According to LAK on r2SCAN geometries, an O atom (bonded to 3 In and 1 Ga; 2.96 Å from the defect) at an O vacancy holding one H (charge +1; as H on metal; the missing O was bonded to 4 In; nearest metals In at 2.0 Å, In at 2.2 Å, In at 2.4 Å, In at 2.6 Å and In at 3.3 Å) in amorphous In-Ga oxide (In:Ga = 3:1) (remark: such values missed their lab check; a learned potential made the glass) has a NQCC C_Q for ¹⁷O of -1.41 MHz.
At the DFT-r2SCAN level, an O atom (bonded to 2 In and 2 Zn at 1.94 to 2.23 Å) in amorphous InGaZnO_x (In/Ga/Zn molar ratio 1/3/2) (melt-quench model no. 8, without defects) (remark: such values missed their lab check; a learned potential made the glass) shows a NQCC C_Q for ¹⁷O of -1.64 MHz and a ηQ of 0.54.
At the HSE06 on r2SCAN geometries level, an O atom (bonded to 2 Ga at 1.78 to 1.79 Å) in amorphous Ga-Zn oxide (Ga:Zn = 2:1) (defect-free, quenched sample 4) (remark: such values missed their lab check; a learned potential made the glass) shows a NQCC C_Q for ¹⁷O of 4.65 MHz.
At the LAK on r2SCAN geometries level, an O atom (bonded to 1 In and 3 Zn; 3.13 Å from the defect) at an O vacancy (charge 0; the missing O was bonded to 4 Zn; nearest metals Zn at 1.7 Å, Zn at 1.7 Å, Zn at 1.8 Å, Zn at 2.4 Å and Zn at 3.2 Å) in indium zinc oxide (amorphous, 1 In per 5 Zn) (remark: such values missed their lab check; a learned potential made the glass; the sign means little, as η is near 1) shows a NQCC C_Q for ¹⁷O of -1.80 MHz.
At the DFT-r2SCAN level, an O atom (bonded to 3 In and 1 Ga; 3.85 Å from the defect) at interstitial H (charge -1; as a hydroxyl; nearest metals In at 2.5 Å, Ga at 2.7 Å, In at 2.8 Å, In at 2.8 Å and Ga at 2.9 Å) in indium gallium oxide (amorphous, 2 In per 1 Ga) (remark: such values missed their lab check; a learned potential made the glass; it may ionize in a larger cell; metals trap two of the electrons, and in HSE06 such forms are almost never as stable as charge +1; includes a lasting rearrangement of the glass) shows a NQCC C_Q for ¹⁷O of 4.86 MHz and a ηQ of 0.55.
At the HSE06 on r2SCAN geometries level, an O atom (bonded to 2 In and 2 Ga; 2.31 Å from the defect) at interstitial H (charge +1; as a hydroxyl; nearest metals Ga at 2.5 Å, In at 2.6 Å, Ga at 2.6 Å, In at 2.6 Å and Ga at 2.7 Å) in indium gallium oxide (amorphous, 1 In per 5 Ga) (remark: such values missed their lab check; a learned potential made the glass) shows a NQCC C_Q for ¹⁷O of 2.73 MHz.
According to DFT-r2SCAN, an O atom (bonded to 2 In and 1 Ga; to 2 In and 2 Ga without the defect; 2.26 Å from the defect) at an O vacancy (charge +2; the missing O was bonded to 1 In, 1 Ga and 2 Zn; nearest metals Ga at 2.1 Å, Zn at 2.4 Å, In at 2.6 Å, Zn at 2.8 Å and In at 3.1 Å) in amorphous InGaZnO_x (In/Ga/Zn molar ratio 2/1/2) (remark: such values missed their lab check; a learned potential made the glass; includes a lasting rearrangement of the glass) has a NQCC C_Q for ¹⁷O of 4.86 MHz and a ηQ of 0.54.
At the DFT-r2SCAN level, an O atom (bonded to 2 In and 2 Zn; 3.20 Å from the defect) at two interstitial H from a split H2 (charge 0; as one H on metal and a hydroxyl; the metals nearest to either H are Zn at 1.8 Å, In at 2.0 Å, Zn at 2.5 Å, In at 2.6 Å and In at 2.6 Å) in amorphous In-Zn oxide (In:Zn = 2:1) (remark: such values missed their lab check; a learned potential made the glass) shows a NQCC C_Q for ¹⁷O of 1.89 MHz and a ηQ of 0.35.
At the HSE06 on r2SCAN geometries level, an O atom (bonded to 3 In and 1 Ga; 3.70 Å from the defect) at an O vacancy (charge 0; the missing O was bonded to 3 In and 1 Ga; nearest metals In at 1.6 Å, In at 2.0 Å, Ga at 2.4 Å, In at 2.4 Å and In at 3.7 Å) in indium gallium oxide (amorphous, 1 In per 1 Ga) (remark: such values missed their lab check; a learned potential made the glass; the sign means little, as η is near 1) shows a NQCC C_Q for ¹⁷O of 2.46 MHz.
According to HSE06 on r2SCAN geometries, an O atom (bonded to 1 Ga and 2 Zn; 2.50 Å from the defect) at an O vacancy (charge +2; the missing O was bonded to 1 In and 3 Zn; nearest metals Zn at 2.0 Å, Zn at 2.5 Å, In at 2.5 Å, Zn at 2.9 Å and Zn at 3.2 Å) in low-density amorphous structure of InGaZnO4 at 4.75 grams per cubic centimetre (remark: such values missed their lab check; a learned potential made the glass) has a NQCC C_Q for ¹⁷O of 4.68 MHz.
At the DFT-r2SCAN level, an O atom (bonded to 3 In; 3.34 Å from the defect) at interstitial H (charge +1; as a hydroxyl; nearest metals Ga at 2.5 Å, In at 2.7 Å, Zn at 2.8 Å, Ga at 3.1 Å and In at 3.1 Å) in amorphous InGaZnO_x (In/Ga/Zn molar ratio 3/2/1) (remark: such values missed their lab check; a learned potential made the glass; includes a lasting rearrangement of the glass) shows a NQCC C_Q for ¹⁷O of 3.65 MHz and a ηQ of 0.64.
According to DFT-r2SCAN, an O atom (bonded to 1 In and 2 Ga; 3.76 Å from the defect) at an O vacancy holding one H (charge +1; as H on metal; the missing O was bonded to 1 In, 2 Ga and 1 Zn; nearest metals Ga at 1.8 Å, Zn at 2.2 Å, In at 2.4 Å, Ga at 3.1 Å and Zn at 3.5 Å) in amorphous InGaZnO_x (In/Ga/Zn molar ratio 2/3/1) (remark: such values missed their lab check; a learned potential made the glass; includes a lasting rearrangement of the glass) has a NQCC C_Q for ¹⁷O of 3.44 MHz and a ηQ of 0.88.
According to DFT-r2SCAN, an O atom (bonded to 1 In, 1 Ga and 1 Zn; 3.04 Å from the defect) at interstitial H (charge +1; as a hydroxyl; nearest metals Zn at 2.4 Å, Ga at 2.6 Å, Zn at 2.6 Å, Zn at 2.7 Å and In at 2.8 Å) in amorphous InGaZnO_x (In/Ga/Zn molar ratio 5/1/6) (remark: such values missed their lab check; a learned potential made the glass) has a NQCC C_Q for ¹⁷O of 4.86 MHz and a ηQ of 0.12.
At the DFT-r2SCAN level, an O atom (bonded to 2 Ga at 1.79 to 1.83 Å) in gallium zinc oxide (amorphous, 5 Ga per 1 Zn) (melt-quench model no. 5, without defects) (remark: such values missed their lab check; a learned potential made the glass) shows a NQCC C_Q for ¹⁷O of -4.91 MHz and a ηQ of 0.88.
At the HSE06 on r2SCAN geometries level, an O atom (bonded to 1 Ga and 3 Zn; 3.21 Å from the defect) at interstitial H (charge -1; as H on metal; nearest metals Zn at 1.6 Å, Ga at 2.6 Å, Zn at 2.7 Å, Zn at 3.0 Å and Ga at 3.0 Å) in gallium zinc oxide (amorphous, 1 Ga per 5 Zn) (remark: such values missed their lab check; a learned potential made the glass; usually not the lowest form at this charge; includes a lasting rearrangement of the glass) shows a NQCC C_Q for ¹⁷O of -1.63 MHz.
According to HSE06 on r2SCAN geometries, an O atom (bonded to 1 In and 2 Ga; to 2 In and 2 Ga without the defect; 3.03 Å from the defect) at an O vacancy (charge +2; the missing O was bonded to 1 In, 1 Ga and 1 Zn; nearest metals Zn at 1.8 Å, Ga at 2.0 Å, In at 2.6 Å, In at 3.3 Å and In at 3.4 Å) in amorphous In-Ga-Zn oxide (In:Ga:Zn = 3:1:2) (remark: such values missed their lab check; a learned potential made the glass; the structure isn't a minimum in HSE06) has a NQCC C_Q for ¹⁷O of 5.55 MHz.
According to LAK on r2SCAN geometries, an O atom (neighbours In at 2.00 Å (which has 5 O), In at 2.04 Å (5 O), In at 2.10 Å (5 O); 2.44 Å from the defect) at an O vacancy holding two H (charge 0; as two H on metals; the missing O was bonded to 1 In, 1 Ga and 2 Zn; nearest metals Ga at 1.6 Å, Zn at 1.9 Å, In at 2.5 Å, Zn at 2.7 Å and Zn at 3.4 Å) in amorphous InGaZnO_x (In/Ga/Zn molar ratio 4/2/3) (remark: such values missed their lab check; a learned potential made the glass) has a NQCC C_Q for ¹⁷O of 5.12 MHz and a ηQ of 0.47.
At the HSE06 on r2SCAN geometries level, an O atom (bonded to 1 In and 2 Ga; 3.39 Å from the defect) at an O vacancy holding two H (charge 0; as two H on metals; the missing O was bonded to 1 In and 2 Ga; nearest metals Ga at 2.0 Å, Ga at 2.2 Å, In at 2.3 Å, Ga at 2.8 Å and Ga at 3.5 Å) in indium gallium oxide (amorphous, 1 In per 2 Ga) (remark: such values missed their lab check; a learned potential made the glass) shows a NQCC C_Q for ¹⁷O of 5.01 MHz.
At the LAK on r2SCAN geometries level, an O atom (neighbours Ga at 1.89 Å (which has 5 O), Ga at 1.93 Å (5 O), Zn at 1.95 Å (4 O), Zn at 2.38 Å (4 O); 3.98 Å from the defect) at an O vacancy holding two H (charge 0; as two H on metals; the missing O was bonded to 2 Ga and 1 Zn; nearest metals Zn at 1.7 Å, Ga at 2.3 Å, Ga at 2.3 Å, Zn at 3.4 Å and Ga at 3.4 Å) in gallium zinc oxide (amorphous, 1 Ga per 2 Zn) (remark: such values missed their lab check; a learned potential made the glass) shows a NQCC C_Q for ¹⁷O of 3.55 MHz and a ηQ of 0.48.
According to LAK on r2SCAN geometries, an O atom (neighbours Ga at 1.80 Å (which has 4 O), Ga at 2.03 Å (3 O), In at 2.11 Å (5 O); 3.17 Å from the defect) at an O vacancy (charge 0; the missing O was bonded to 1 In and 3 Ga; nearest metals Ga at 1.5 Å, Ga at 2.0 Å, Ga at 2.4 Å, In at 2.5 Å and Ga at 3.2 Å) in amorphous In-Ga-Zn oxide (In:Ga:Zn = 1:4:1) (remark: such values missed their lab check; a learned potential made the glass) has a NQCC C_Q for ¹⁷O of 5.08 MHz and a ηQ of 0.20.
According to HSE06 on r2SCAN geometries, an O atom (bonded to 3 In and 1 Zn; 3.84 Å from the defect) at two interstitial H from a split H2 (charge 0; as one H on metal and a hydroxyl; the metals nearest to either H are In at 1.8 Å, Zn at 2.3 Å, Zn at 2.4 Å, In at 2.8 Å and In at 2.8 Å) in indium zinc oxide (amorphous, 5 In per 1 Zn) (remark: such values missed their lab check; a learned potential made the glass; the sign means little, as η is near 1) has a NQCC C_Q for ¹⁷O of -4.27 MHz.
At the DFT-r2SCAN level, an O atom (bonded to 1 In and 3 Zn; 2.91 Å from the defect) at an O vacancy (charge +2; the missing O was bonded to 4 In; nearest metals In at 1.7 Å, In at 2.5 Å, In at 2.7 Å, In at 2.7 Å and Zn at 3.5 Å) in indium zinc oxide (amorphous, 1 In per 1 Zn) (remark: such values missed their lab check; a learned potential made the glass; the structure isn't a minimum in HSE06) shows a NQCC C_Q for ¹⁷O of -4.03 MHz and a ηQ of 0.18.
At the DFT-r2SCAN level, an O atom (bonded to 1 In, 1 Ga and 2 Zn at 1.89 to 2.30 Å) in amorphous InGaZnO_x (In/Ga/Zn molar ratio 1/2/1) (melt-quench model no. 7, without defects) (remark: such values missed their lab check; a learned potential made the glass) shows a NQCC C_Q for ¹⁷O of -3.42 MHz and a ηQ of 0.83.
At the HSE06 on r2SCAN geometries level, an O atom (bonded to 1 Ga and 3 Zn at 1.88 to 2.09 Å) in amorphous In-Ga-Zn oxide (In:Ga:Zn = 1:3:6) (defect-free, quenched sample 5) (remark: such values missed their lab check; a learned potential made the glass) shows a NQCC C_Q for ¹⁷O of 2.95 MHz.